PdNiGe2 (P21/m), (0 1 0) surface, 3.5 Å thick film
functional: vdW-DF
remark: doubtful
electronic DOS in a window of about ±0.2 eV centered on the Fermi energy: 0.630 states/eV per atom

HfW2TiO8 (Cmmm), (0 1 0) surface, 10.3 Å thick film
functional: r²SCAN
electronic DOS in a window of about ±0.2 eV centered on the Fermi energy: 0.476 states/eV per atom

NiTeSe (P3m1)
functional: DFT-LDA
electronic DOS in a window of about ±0.2 eV centered on the Fermi energy: 0.479 states/eV per atom
average Fermi velocity: 5.607 10⁵ m/s

diamond-cubic germanium
functional: GGA-PBE
remark: doubtful
electronic DOS in a window of about ±0.2 eV centered on the Fermi energy: 0.015 states/eV per atom

SnIn (C2/m), (0 1 0) surface, 8.4 Å thick film
functional: GGA-PBEsol
electronic DOS in a window of about ±0.2 eV centered on the Fermi energy: 0.585 states/eV per atom

rutile VO2 (P42/mnm), (001) surface, 4.2 Å film
functional: GGA-PBE
electronic DOS in a window of about ±0.2 eV centered on the Fermi energy: 0.340 states/eV per atom
spin polarization around the Fermi energy: 99.00 %
maximum site-projected spin moment: 0.774 μB

WMo, (001) thin film, approximately 13 Å thick, {110} in cubic notation, with rhenium replacing the outermost molybdenum
functional: r²SCAN
remark: doubtful: the average over energy may be far from the value at the Fermi level itself, and can even change the other way
electronic DOS in a window of about ±0.2 eV centered on the Fermi energy: 0.661 states/eV per atom

Pd2GeSi (Pmn21), (1 0 0) surface, 7.0 Å thick film
functional: GGA-PBE
electronic DOS in a window of about ±0.2 eV centered on the Fermi energy: 0.359 states/eV per atom

ZrTa5C6 (C2/m), (1 0 0) surface, 14.4 Å thick film
functional: GGA-PBE
electronic DOS in a window of about ±0.2 eV centered on the Fermi energy: 0.387 states/eV per atom

LaScSb (I4/mmm)
functional: GGA-PBEsol
electronic DOS in a window of about ±0.2 eV centered on the Fermi energy: 1.468 states/eV per atom

AuBiAsBr (R3m), sheet, 1 layer
functional: revPBE+D3(BJ)
electronic DOS in a window of about ±0.2 eV centered on the Fermi energy: 0.131 states/eV per atom

AgCu2Sn2 (C2/m)
functional: GGA-PBE
electronic DOS in a window of about ±0.2 eV centered on the Fermi energy: 0.334 states/eV per atom

IrAl, (110) film, about 11 Å thick, with Zr for the outermost Al
functional: LDA (VWN)
electronic DOS in a window of about ±0.2 eV centered on the Fermi energy: 0.484 states/eV per atom

SnSTe (P3m1), nanosheet, layer count 3
functional: PBEsol+D3(BJ)+SOC
electronic DOS in a window of about ±0.2 eV centered on the Fermi energy: 0.328 states/eV per atom

indium bismuthide (P4/nmm), (0 0 1) surface, 14.7 Å thick film
functional: DFT-LDA
remark: doubtful
electronic DOS in a window of about ±0.2 eV centered on the Fermi energy: 0.349 states/eV per atom

AlB2-type tantalum diboride (P6/mmm), (11-20) surface, 6.2 Å thick film
functional: rSCAN
electronic DOS in a window of about ±0.2 eV centered on the Fermi energy: 0.195 states/eV per atom

1T-titanium diselenide, nanosheet, number of layers: 1
functional: rev-vdW-DF2
electronic DOS in a window of about ±0.2 eV centered on the Fermi energy: 0.309 states/eV per atom

TiTaNbC3 (P3m1)
functional: DFT-LDA
electronic DOS in a window of about ±0.2 eV centered on the Fermi energy: 0.318 states/eV per atom
G_Hill: 225.8 GPa
Young's modulus (Voigt–Reuss–Hill average): 549.0 GPa
elastic stiffness constant C11: 616.7 GPa
elastic stiffness constant C12: 158.8 GPa
elastic stiffness constant C13: 194.5 GPa

α-hafnium, (10-10) surface, 21.9 Å thick film
functional: rev-vdW-DF2
electronic DOS in a window of about ±0.2 eV centered on the Fermi energy: 1.022 states/eV per atom

CoNi2Si6 (Immm), (0 0 1) surface, 17.0 Å thick film
functional: DFT-LDA
electronic DOS in a window of about ±0.2 eV centered on the Fermi energy: 0.169 states/eV per atom

MoRuGe2 (P21), (1 0 0) surface, 9.8 Å thick film
functional: r²SCAN
electronic DOS in a window of about ±0.2 eV centered on the Fermi energy: 0.712 states/eV per atom

lithium-intercalated graphite (LiC6), (10-10) surface, 7.5 Å thick film
functional: GGA-PBEsol
electronic DOS in a window of about ±0.2 eV centered on the Fermi energy: 0.323 states/eV per atom

rocksalt lutetium monoselenide (Fm-3m), (1 1 0) surface, 7.8 Å thick film
functional: GGA-PBE
electronic DOS in a window of about ±0.2 eV centered on the Fermi energy: 0.509 states/eV per atom

aluminum, (111) thin film, around 12 angstroms thick, outermost aluminum swapped out for indium
functional: GGA-PBE
electronic DOS in a window of about ±0.2 eV centered on the Fermi energy: 0.470 states/eV per atom